DFT results

* isolated slab with 6 metal-atom layers built from bulk ferroelectric Pca21 HfO2 in the (111) orientation, polar axis c, with 1 × (OH⁻ added on the positive face and H⁺ added on the negative face), doped with 1 Al for Hf and 1 interstitial H per 45 Å² cell, dopants in the outermost cation layer at the polarization's negative face: r²SCAN+rVV10 (remark: not checked against measurements; includes a lasting rearrangement of the host) average effective coordination number of Al 4.9, mean Al–ligand bond length 1.839 Å, average net Bader charge per Al atom 2.50 e, minimum Al–H distance 2.50 Å, change in bond vectors far from the dopant atoms (mean) 0.00 Å
* P-3m1 hexagonal La2O3 (0001) film, free-standing, 6 cation layers, indexed on a 3.9 × 3.9 × 6.1 Å cell, 2×2 cell, bare, doped with 1 Al for La per 53 Å² cell, dopants in the middle layers: r²SCAN+rVV10 (remark: not checked against measurements) average effective coordination number of Al 4.0, mean Al–ligand bond length 1.812 Å, average net Bader charge per Al atom 2.46 e, change in bond vectors far from the dopant atoms (mean) 0.12 Å